First-principles data

PET-MAD-S 1.6 (machine-learned potential) predicts that ordered In0.25Al0.75P0.5As0.5 in Cm has an arithmetic mean of the Voigt and Reuss shear moduli of 38.54 GPa, an aggregate Young's modulus Y (VRH) of 97.48 GPa, an isotropic Poisson ratio (VRH) of 0.265, an empirically estimated Vickers hardness of 5.820 GPa, a polycrystalline longitudinal sound velocity of 5.713 km s⁻¹ and a polycrystalline transverse sound velocity of 3.232 km s⁻¹.

r2SCAN+SOC predicts that Rb2SrSnTe4 in I-42m has a me* of 0.45 m_e.

SevenNet-l3i5 (machine-learned potential) gives a neutral Ga monovacancy in GaAg2Ba4 in R-3m (28-atom host supercell, chemical potentials taken from the elemental phases) a formation energy of 0.5 eV.

GGA-PBEsol predicts that HgCu2SiS3Se(010) surface in Cm (11.6 Å thick layer) has an ionisation energy of 5.6 eV.

GGA-PBEsol gives Ti4CuFeSi4 in Cm a heat of formation of -0.7 eV per atom.

PET-OMat-S (machine-learned potential) gives Hf2Ti7MnNb2N12 in Imma (far pair) an E(pair) − E(isolated defects) of 0.066 eV.

GGA-PBEsol predicts that neutral antisite Sn on the Pd sublattice in SnPd2Sr5 in Fmmm (supercell of 32 atoms) has a DOS near EF (about ±0.4 eV) of 0.566 states/eV per atom.

DFT-LDA gives Ta4HfC5 in I4/m (remark: doubtful: it includes the strain energy of another functional's geometry) a heat of formation of -0.8 eV per atom.

DFT-LDA predicts that Ga2AlN2As in Imm2 has a DOS near EF (about ±0.4 eV) of 0.104 states/eV per atom.

GGA-PBEsol gives substitutional Ga on the Si site (site 2 of 3) in SiC in C2 (sublattice concentration 1/15) a DOS near EF (about ±0.4 eV) of 0.175 states/eV per atom.

PET-OMat-S (machine-learned potential) predicts that Co3FeB4 in Cmc21 has an arithmetic mean of the Voigt and Reuss shear moduli of 151.4 GPa, an aggregate Young's modulus Y (VRH) of 387.8 GPa, a highest phonon frequency at q = 0 for the cell used in the calculation of 731.8 cm⁻¹, a FeB–CoB mixing energy (Pnma endmembers as reference) of 11.82 meV per atom, an isotropic Poisson ratio (VRH) of 0.281 and a polycrystalline longitudinal sound velocity of 8.218 km s⁻¹.

HSE gives Sn4Au2Ni(001) surface in C2/m (5.8 Å thick layer) a work function φ of 4.6 eV.